Calculated properties

crystal & symmetry & case & theory & remark & ΔE$_f$ [eV] \\
\hline
Ga8N7P & Cm & neutral N vacancy (site 5 of 5), 32-atom cell, from the pure elements & r²SCAN+D3(BJ)-ATM & - & 3.75 \\
ordered Si$_{0.5}$Ge$_{0.1}$Sn$_{0.4}$ & I-4m2 & neutral Si on the Sn site (Si$_{\mathrm{Sn}}$) (site 1 of 2), 30-atom supercell, elemental reference states & r²SCAN+rVV10 & doubtful: it includes the strain energy of another functional's geometry & -0.05 \\
ZrSnS2Se2 & Cm & neutral Sn-on-Zr antisite (site 2 of 2), 24-atom cell, from the pure elements & PET-OMAD-S (machine-learned potential) & - & 3.11 \\
ordered HfS$_{0.5}$Te$_{1.5}$ & C2/m & neutral Hf vacancy (V$_{\mathrm{Hf}}$) (8-fold site), 36-atom supercell, elemental reference states & rVV10 & - & 4.05 \\
Ca$_2$ZnGa$_6$ & C2/m & neutral Ga self-interstitial (Ga$_{\mathrm{i}}$), 36-atom supercell, elemental reference states & SG4 & doubtful: it includes the strain energy of another functional's geometry & 1.24 \\
Ti$_2$Ni$_9$Sb & P4/mmm & neutral interstitial B (B$_{\mathrm{i}}$), 48-atom supercell, elemental reference states & DFT-LDA & doubtful: it includes the strain energy of another functional's geometry & -0.38 \\
Cd$_4$HfSnO$_8$ & P2/m & neutral O vacancy (V$_{\mathrm{O}}$) (next to 4 Cd and 1 Sn), 28-atom supercell, elemental reference states & SevenNet-l3i5 (machine-learned potential) & - & 3.63 \\
BaNi$_3$Zn$_2$ & P6/mmm & neutral interstitial Ne (Ne$_{\mathrm{i}}$), 36-atom supercell, elemental reference states & DFT (PBEsol) & - & 2.13 \\